DFT results

crystal & symmetry & case & method & N(E) within ~0.4 eV of EF [states/eV per atom] \\
\hline
InHf2N & R-3m & arsenic substituting for nitrogen (As_N), 1 out of 7 & hybrid DFT (HSE06) & 0.315 \\